Simulation summary

InP3 (space group R-3m) by r²SCAN -> shortest P–P distance 2.20 Å, dNN(In–P) 2.66 Å